We ran r2SCAN meta-GGA on RuAl (CsCl prototype), Σ3 (111)[11̄0] symmetric tilt grain boundary, Ag on Al site (replacing the most tightly squeezed aluminum atom, one solute atom for every 0.62 nm²) (remark: not checked against measurements) and found that its E_seg vs. substitutional solute in bulk RuAl (E_seg < 0: segregation favored) is -0.59 eV.
We ran r2SCAN meta-GGA on Si substituting for Ru at the coincidence interface of RuAl(110) with Si-terminated 3C-SiC(111) (Γ = 1/1.64 atoms/nm², 13:20 interface supercell, twisted by 16.1°, SiC lattice strained 0.8% and -1.3%) (remark: not checked against measurements; an idealized interface, with no sites tried inside the SiC; the host has moments that may be an artifact) and found that its solute binding energy at the most stable site relative to a substitutional site in bulk RuAl, negative if bound is -0.65 eV.
When Ta substituting for Ru at the coincidence interface of RuAl(110) with Ti-terminated TiN(111) (substituting on the most open Ru site, one solute atom per 1.64 nm², matched at 13:21 surface cells, rotated by 11.3°, TiN strained by 1.7% and -1.2%) is calculated with r2SCAN meta-GGA (remark: not checked against measurements; an idealized interface, with no sites tried inside the TiN), the E_seg vs. substitutional solute in bulk RuAl (E_seg < 0: segregation favored) is 0.58 eV.
We ran RPBE on Co_Al substitutional defect at the coincidence-site interface of RuAl(110) and Ta-terminated WC-structured TaN(0001) (Γ = 1/1.51 atoms/nm², 6:10 interface supercell, twisted by 24.7°, TaN lattice strained 1.6% and -0.5%) (remark: not checked against measurements; an idealized interface, with no sites tried inside the TaN) and found that its solute binding energy at the most stable site relative to a substitutional site in bulk RuAl, negative if bound is -0.50 eV.